Computed values

According to r²SCAN+rVV10, Ba<sub>2</sub>Pa<sub>2</sub>O<sub>7</sub> [Fd-3m] has a theoretical energy band gap of 1.37 eV.
According to r²SCAN+rVV10, the CeThO<sub>4</sub>(01-14) surface [P-3m1] has a surface formation energy of 1.33 J/m^2.
At the DFT-r2SCAN level, Sc4Rh3Sn [Amm2] shows a formation energy from the elements of -0.84 eV per atom.
At the DFT-r2SCAN level, the Ca<sub>4</sub>SnSe<sub>4</sub>S(001) surface [C2/m] shows a surface formation energy of 0.36 J/m^2.
At the DFT-r2SCAN level, SrIr4Ga3Bi [P4/nmm] shows a formation energy from the elements of -0.42 eV per atom.
According to r²SCAN+rVV10, the (111) surface of LiPtIn2 [Fm-3m] has an electron work function of 3.55 eV.
At the DFT-r2SCAN level, Ti<sub>5</sub>S<sub>8</sub> [C2/m] shows a shear modulus of 53 GPa and a Young's modulus (Y) of 127 GPa.
At the r²SCAN+rVV10 level, the (001) surface of MoIn31Sn16SbTe15 [P1] shows a surface formation energy of 0.59 J/m^2.
At the DFT-r2SCAN level, Na3SrTa4O12 [Im-3] shows a total magnetic moment per atom of 0.00 Bohr magnetons per atom.
According to r²SCAN+U, KCa<sub>7</sub>YCu<sub>7</sub>F<sub>32</sub> [P2] has a crystal density of 3.93 g/cm3 and a formation energy with respect to competing phases of 36 meV atom⁻¹.
According to DFT-r2SCAN, the (311) surface of ScVFe2 [Fm-3m] has an electron work function of 3.45 eV.
According to r²SCAN+rVV10, Sr<sub>3</sub>Au<sub>2</sub>Zn<sub>3</sub> [Cmcm] has a shear modulus of 16 GPa and a Young's modulus (Y) of 41 GPa.
According to DFT-r2SCAN, FeVW4Se12 [Pm] has a maximum on-site magnetic moment of 1.66 Bohr magnetons, a spontaneous magnetization of 0.00 T and an energetic preference for ferromagnetism over the lowest-lying alternative ordering of -83 meV per magnetic atom.
At the r²SCAN+rVV10 level, HgZn<sub>4</sub>BeTe<sub>6</sub> [C222] shows an ionisation energy of a hydrogen-like donor of 15.4 meV, a donor Bohr radius of 40.6 angstrom and a static dielectric constant for point-charge screening of 11.5.
At the a hydrogen-like model (on r²SCAN's band mass) level, a H interstitial defect in cubic spinel Zn<sub>2</sub>GeO<sub>4</sub> (remark: a hydrogen-like estimate) shows a donor ionisation energy (E<sub>C</sub> − E<sub>D</sub>) of 0.03 eV and a depth ΔE of the deepest defect level from the closer of E<sub>c</sub> and E<sub>v</sub> of 0.03 eV.
According to DFT-r2SCAN, the LuSc<sub>2</sub>WRu<sub>4</sub>(01-12) surface [R-3m] has an electron work function of 3.39 eV.
According to r²SCAN+U, Co7Te3O20 [P2/m] has a total magnetic moment per atom of 0.03 Bohr magnetons per atom.
At the DFT-r2SCAN level, CuSbS<sub>2</sub> [P3m1] shows a crystal density of 5.03 g/cm3 and a cohesive energy of the solid of 3.30 eV per atom. In the lab, CuSbS2 (chalcostibite, Pnma) shows a density of 5.011 g/cm³ (calculated from X-ray cell).
According to the study of a defect (r²SCAN, against HSE06's band edges), a H interstitial defect in RuC [F-43m] has an E<sub>form</sub> (mid-gap Fermi level, growth conditions favoring the defect) of 1.48 eV.
At the DFT-r2SCAN level, BeGa<sub>2</sub>Si<sub>2</sub>O<sub>8</sub> [I4<sub>1</sub>/acd] shows a total magnetic moment per atom of 0.00 Bohr magnetons per atom.
According to DFT-r2SCAN, the Ni<sub>2</sub>HfGa(331) surface [Fm-3m] (NM calculation) has a surface formation energy of 2.03 J/m^2.
At the DFT-r2SCAN level, TaNi<sub>5</sub>Be<sub>2</sub> [P4/nmm] shows a formation energy from the elements of -0.40 eV per atom.
At the r²SCAN+rVV10 level, GaAlSe<sub>3</sub> [Pnma] shows a crystal density of 4.64 g/cm3, a formation energy with respect to competing phases of 4 meV atom⁻¹ and a cohesive energy of the solid of 3.82 eV per atom.
According to DFT-r2SCAN, the Cu<sub>2</sub>HgSiTe<sub>2</sub>S<sub>2</sub>(001) surface [C2] has a surface formation energy of 0.33 J/m^2.